First-principles data

Task: estimate the DFT-r2SCAN result for CrThS3 [Pnma].
Answer: electron effective mass along [010] 1.2 m_0 and m_e* along c 1.7 m_0

Task: estimate the DFT-r2SCAN result for LaNiCuZn2 [Imm2].
Answer: lightness in the CIE L*a*b* color space 84, CIELAB a* (+ red, − green) 2, b* 3 and CIE 1976 a,b chroma 3

Q: What does DFT-r2SCAN give for CaPtRhO6 [P-31c]?
A: The magnetic moment per atom is 0.33 μB/atom.

Q: What does DFT-r2SCAN give for LiAgPtCl6 [P-31c]?
A: The occupation n_4d per Ag atom is 9.9, the centroid of the occupied Ag 4d PDOS (E_VBM = 0) is -1.87 eV, the occupation n_5d per Pt atom is 8.0, the centroid of the occupied Pt 5d PDOS (E_VBM = 0) is -3.81 eV, the occupation n_3p per Cl atom is 5.4 and the centroid of the occupied Cl 3p PDOS (E_VBM = 0) is -2.51 eV.

Task: estimate the DFT-r2SCAN result for Mo2Pt9Zn [P4/mmm].
Answer: magnetisation μ_0M 0.17 T and degree of spin polarisation at the Fermi energy 63 %

Q: What does DFT-r2SCAN give for YNiGaGe2 [Cmmm]?
A: The ⟨V_Bader⟩(Y) is 15.5 Å3, the ⟨V_Bader⟩(Ni) is 15.2 Å3, the ⟨V_Bader⟩(Ga) is 17.0 Å3 and the ⟨V_Bader⟩(Ge) is 21.1 Å3.

Q: What does r2SCAN with spin–orbit coupling give for Tl2Pb2O3 [C2/c]?
A: The energy separation of the spin-split valence bands is 0.00 meV, the k-linear spin-splitting coefficient of the valence band is 0.00 eV Å, the energy separation of the spin-split conduction bands is 0.00 meV and the spin-splitting coefficient α_CB is 0.00 eV Å.

Q: What does DFT-r2SCAN give for TiMoP [P-62m]?
A: The single-crystal elastic constant C11 is 386 GPa, the single-crystal elastic constant C12 is 171 GPa, the single-crystal elastic constant C13 is 131 GPa, the single-crystal elastic constant C33 is 344 GPa and the single-crystal elastic constant C44 is 130 GPa.

Task: estimate the r2SCAN shifted to the HSE06 gap result for BiRhSe [P2_13].
Answer: RI (long-wavelength limit) 4.95, high-frequency dielectric constant ε_∞ 24.5, real part of the complex refractive index at 589 nm 4.64, photon energy at which the direct absorption coefficient reaches 1 μm⁻¹ 1.02 eV, calculated offset of the absorption onset above the band gap 0.32 eV and photon energy at which the direct absorption coefficient reaches 10 μm⁻¹ 1.09 eV

Task: estimate the r2SCAN+rVV10 result for C10H10AgClN4O4S [P2_12_12].
Answer: d_NN(C–H) 1.08 Å, d_NN(C–N) 1.33 Å, d_NN(O–Cl) 1.45 Å, d_NN(C–S) 1.81 Å and d_NN(Ag–N) 2.29 Å

Q: What does DFT-r2SCAN give for CaCoGa3 [Pnma]?
A: The occupation n_3d per Co atom is 8.0, the occupied Co 3d band center relative to the Fermi level is -1.71 eV, the occupation n_4s per Ga atom is 1.2, the occupied Ga 4s band center relative to the Fermi level is -6.24 eV, the occupation n_4p per Ga atom is 2.3 and the occupied Ga 4p band center relative to the Fermi level is -3.14 eV.

Q: What does r2SCAN+rVV10 give for Zr2ICl5 [Amm2]?
A: The average volume per atom is 29.2 Å3/atom.